Simulation summary

1. bare (0001)-oriented cobalt surface, ordered monolayer of the carboxylic acid C13H23F3O2 (R-COOH → RCOO* + ½ H2, R = 12,12,12-trifluorododecyl), 1-molecule cell, 4.76 molecules/nm²: r2SCAN+rVV10 on rev-vdW-DF2 geometries (remark: not checked against measurements; uncertain by about 0.2 μB) change in spin moment of the ferromagnetic slab upon adsorption 0.2 μB per molecule
2. bare (111)-oriented nickel surface, ordered monolayer of the phosphonic acid C2H7O3P (R-PO(OH)2 → RPO3H* + ½ H2, R = ethyl), 1-molecule cell, 4.81 molecules/nm²: optB88-vdW on rev-vdW-DF2 geometries (remark: not checked against measurements; uncertain by about 0.2 μB) change in spin moment of the ferromagnetic slab upon adsorption 0.2 μB per molecule